| compound | space group | functional | result |
|---|---|---|---|
| ordered BiSbS1.5Te1.5 | R-3m, #166 | PET-MAD-S 1.6+D3(BJ) (machine-learned potential) | elastic constant C44 18.83 GPa; Poisson's ratio (Hill average) 0.265 |
| Zn2AcPN4 | I-42m, #121 | DFT (r2SCAN) | lattice constant a 5.306 Å; lattice constant c 7.092 Å; density 7.398 g/cm³; mean distance to the nearest neighbour 1.890 Å; shortest distance from Ac to its first shell of neighbours 2.578 Å; longest distance from Ac to its first shell of neighbours 2.578 Å |